Computed values

Compound	Space group	Theory	Result
Y3Rh2	R-3	DFT-r2SCAN	elastic constant (C11) 116 GPa; elastic constant (C12) 61.8 GPa; elastic constant (C13) 66.4 GPa; elastic constant (C33) 102 GPa; elastic constant (C44) 22.1 GPa; elastic constant (C14) -4.2 GPa
FeGeF6	P-1	r2SCAN+U	elastic constant (C44) 44.6 GPa; elastic constant (C55) 28.3 GPa; elastic constant (C66) 17.0 GPa; elastic constant (C14) -29.3 GPa; elastic constant (C15) 1.4 GPa; elastic constant (C16) 10.8 GPa
Ca2InIrO6	P21/c	DFT-r2SCAN	elastic constant (C46) 1.6 GPa
ZnIn2Te4	#111	r2SCAN+rVV10	elastic constant (C11) 49.1 GPa; elastic constant (C12) 26.5 GPa; elastic constant (C13) 27.7 GPa; elastic constant (C33) 49.6 GPa; elastic constant (C44) 25.9 GPa; elastic constant (C66) 24.9 GPa
CsSbS6	#14	r2SCAN+rVV10	elastic constant (C11) 27.3 GPa; elastic constant (C12) 7.6 GPa; elastic constant (C13) 10.6 GPa; elastic constant (C22) 23.0 GPa; elastic constant (C23) 11.5 GPa; elastic constant (C33) 32.1 GPa
Na4CoTeO6	#13	r2SCAN+U	elastic constant (C44) 53.3 GPa; elastic constant (C55) 53.6 GPa; elastic constant (C66) 37.5 GPa; elastic constant (C15) 11.1 GPa; elastic constant (C25) -13.7 GPa; elastic constant (C35) -6.3 GPa
Pt2InGe2	#12	DFT-r2SCAN	elastic constant (C46) -9.9 GPa
Mg8Sn	#139	DFT-r2SCAN	elastic constant (C11) 72.4 GPa; elastic constant (C12) 26.1 GPa; elastic constant (C13) 28.2 GPa; elastic constant (C33) 71.5 GPa; elastic constant (C44) 24.0 GPa; elastic constant (C66) 16.8 GPa
BiTa3(PO4)6	#146	DFT-r2SCAN	elastic constant (C15) -1.3 GPa
SrPdAgGa2	#129	DFT-r2SCAN	elastic constant (C11) 92.2 GPa; elastic constant (C12) 40.3 GPa; elastic constant (C13) 65.9 GPa; elastic constant (C33) 90.1 GPa; elastic constant (C44) 27.1 GPa; elastic constant (C66) 15.4 GPa
CuBSe2	#33	DFT-r2SCAN	elastic constant (C44) 50.8 GPa; elastic constant (C55) 46.8 GPa; elastic constant (C66) 54.5 GPa
Ca2RhPdSn4	Amm2	DFT-r2SCAN	elastic constant (C44) 28.7 GPa; elastic constant (C55) 31.2 GPa; elastic constant (C66) 59.6 GPa
MnSiO3	#15	r2SCAN+U	elastic constant (C46) 1.0 GPa
Ca4Te3S	#13	r2SCAN+rVV10	elastic constant (C11) 84.1 GPa; elastic constant (C12) 23.0 GPa; elastic constant (C13) 29.8 GPa; elastic constant (C22) 83.4 GPa; elastic constant (C23) 29.6 GPa; elastic constant (C33) 77.1 GPa
TaNi2Se2S	#11	r2SCAN+rVV10	elastic constant (C46) 21.9 GPa
FeIr2	#12	DFT-r2SCAN	elastic constant (C11) 478 GPa; elastic constant (C12) 179 GPa; elastic constant (C13) 184 GPa; elastic constant (C22) 503 GPa; elastic constant (C23) 179 GPa; elastic constant (C33) 448 GPa
kurnakovite (MgB3O3(OH)5·5H2O)	-	r2SCAN+rVV10	elastic constant (C11) 97.0 GPa; elastic constant (C12) 28.8 GPa; elastic constant (C13) 26.1 GPa; elastic constant (C22) 94.3 GPa; elastic constant (C23) 25.2 GPa; elastic constant (C33) 64.2 GPa
Co2As2O5	#2	r2SCAN+U	elastic constant (C44) 25.8 GPa; elastic constant (C55) 26.2 GPa; elastic constant (C66) 32.0 GPa; elastic constant (C14) -10.7 GPa; elastic constant (C15) -0.1 GPa; elastic constant (C16) -2.6 GPa
ZrCrGe	#62	DFT-r2SCAN	elastic constant (C11) 229 GPa; elastic constant (C12) 92.5 GPa; elastic constant (C13) 57.6 GPa; elastic constant (C22) 164 GPa; elastic constant (C23) 86.8 GPa; elastic constant (C33) 232 GPa
C-type RhP3O9	Cc	DFT-r2SCAN	elastic constant (C11) 138 GPa; elastic constant (C12) 51.0 GPa; elastic constant (C13) 31.9 GPa; elastic constant (C22) 126 GPa; elastic constant (C23) 45.3 GPa; elastic constant (C33) 98.8 GPa
La4NiSn8	#25	DFT-r2SCAN	elastic constant (C44) 37.6 GPa; elastic constant (C55) 38.8 GPa; elastic constant (C66) 50.0 GPa
SrRh2Ga9	#191	DFT-r2SCAN	elastic constant (C11) 161 GPa; elastic constant (C12) 82.0 GPa; elastic constant (C13) 45.3 GPa; elastic constant (C33) 113 GPa; elastic constant (C44) 48.7 GPa
SnSbSe	#166	r2SCAN+rVV10	elastic constant (C11) 81.6 GPa; elastic constant (C12) 30.4 GPa; elastic constant (C13) 14.5 GPa; elastic constant (C33) 30.3 GPa; elastic constant (C44) 11.8 GPa; elastic constant (C14) 2.3 GPa
TiFe4Sn	F-43m	DFT-r2SCAN	elastic constant (C11) 230 GPa; elastic constant (C12) 99.3 GPa; elastic constant (C44) 96.2 GPa